Computed values

1. Zn2AgMgTe4 (space group #40): PBEsol formation energy -0.35 eV/atom